We ran r2SCAN on C38-type MnAlGe and found that its magnetic moment is 0.79 μB per atom. When MnAlGe (P4/nmm) is measured, the saturation moment per atom is 0.567 μB (Cu2Sb type, spontaneous moment).

When Ga₃Al₂NSb₄ (R3m, #160) is calculated with LDA (remark: doubtful: it includes the strain energy of another functional's geometry), the formation energy is 0.07 eV per atom.

When NaCa₂AsO (P4/mmm, #123) is calculated with PBEsol (remark: doubtful), the mean electronic relative permittivity is 8.395 and the long-wavelength refractive index (mean over directions) is 2.897.

We ran r2SCAN on SnHf2SiO8 (Cmmm) and found that its lowest optical phonon at the zone centre (negative if imaginary) is 79.31 cm⁻¹.

When KBa₂BiO (P4/mmm, #123) is calculated with PBEsol, the formation energy is -1.51 eV per atom.

When In₂AlP₂As (I-4m2, #119) (pressurized to 2 GPa) is calculated with r2SCAN, the volume is 24.0 Å³ per atom.

We ran PET-OMat-S (machine-learned potential) on TiGaSi (Cmcm, #63) (pressurized to 6 GPa) and found that its lowest optical phonon at the zone centre (negative if imaginary) is 108.0 cm⁻¹.

When YScGe2 (Amm2) is calculated with TPSS, the formation energy is -0.92 eV per atom.

When TlHSe (P-1, #2) is calculated with HSE06+D3(BJ), the computed band gap is 1.20 eV.

When Ga₅AlSb₆ (P31m, #157) is calculated with r2SCAN, the electron effective mass is 0.05 electron masses.

We ran MACE-MPA-0 (machine-learned potential) on CuSnTe₂ (R-3m, #166) and found that its bulk modulus is 48 GPa.

We ran HSE06 on ordered NaBr₀.₅Cl₀.₅ (Cmmm, #65) and found that its computed band gap is 5.62 eV.